First-principles data

HSE06 run on Fr2MoCuI6 [#225] (remark: not the ground state) finished: largest atomic spin magnetic moment = 2.619 μB
LDA run on Rb3TeF [#221], +2% (001) biaxial strain finished: computed band-gap energy = 2.03 eV
r2SCAN run on TiCo4Ag3 [#139] (remark: doubtful) finished: elastic stiffness constant C13 = 101.5 GPa, elastic stiffness constant C33 = 183.2 GPa, elastic stiffness constant C44 = 81.88 GPa, largest atomic spin magnetic moment = 1.784 μB, Poisson's ratio (Voigt–Reuss–Hill average) = 0.319, speed of sound (longitudinal, polycrystalline) = 4.888 km s⁻¹
PBEsol run on Zn4InGaO7 [#194], +1% [1-100] uniaxial strain (remark: without LO-TO splitting) finished: maximum zone-center phonon frequency (no LO-TO splitting) = 617 cm^-1
SevenNet-l3i5 (machine-learned potential) run on MgHg4O5 [I4/m] (remark: without LO-TO splitting) finished: maximum zone-center phonon frequency (no LO-TO splitting) = 424 cm^-1
PBEsol run on c-Zr3N4, -0.5% (110) biaxial strain finished: wavenumber of the lowest-lying optical phonon at the Brillouin zone centre (negative if imaginary) = 142.6 cm^-1
r2SCAN run on PdNiO2 [R-3m], -1% biaxial strain in the (0001) plane (remark: without LO-TO splitting) finished: maximum zone-center phonon frequency (no LO-TO splitting) = 628 cm^-1
WC run on Zr2RuPd [#225] finished: ΔEf = -0.60 eV atom⁻¹
PBEsol run on Cs2HgPo2 [#12], +1.5% [001] uniaxial strain finished: lattice parameter a = 16.89 Å, cell length b = 5.794 Å, c lattice constant = 5.358 Å, calculated density = 5.710 g/cm^3, nearest-neighbor distance averaged over all atoms = 3.208 Å, smallest first-neighbour distance of polonium = 2.715 Å
r2SCAN run on Pd2Ga2Ge [#164] finished: ρλ figure of merit for c-axis transport = 27.26 10⁻¹⁶ Ω m²
SevenNet-l3i5 (machine-learned potential) run on Mo2Al [P63/mmc] finished: shear modulus (VRH average) = 27.28 GPa, Hill Young's modulus EH = 78.29 GPa, elastic stiffness constant C11 = 250.1 GPa, elastic stiffness constant C12 = 184.1 GPa, elastic stiffness constant C13 = 150.3 GPa, elastic stiffness constant C33 = 334.4 GPa
r2SCAN run on Ba2ZnF6 [P-3m1], -0.75% uniaxial strain along [0001] finished: εs = 13.1
r2SCAN run on CuAl5 [#47] finished: calculated density = 3.637 g/cm^3, nearest-neighbor distance averaged over all atoms = 2.714 Å, lattice parameter a = 2.772 Å, cell length b = 3.907 Å, c lattice constant = 8.367 Å, average of the 12 shortest interatomic distances from the Cu site = 2.743 Å
r2SCAN run on In5Sn [#65] (remark: without LO-TO splitting) finished: maximum zone-center phonon frequency (no LO-TO splitting) = 104 cm^-1
RPA@r2SCAN run on Ga2TaSbO8 [#65] finished: ΔEf = -2.20 eV atom⁻¹
PET-MAD-S 1.6 (machine-learned potential) run on ScMo2Si2 [#127] finished: ΔEf = -0.55 eV atom⁻¹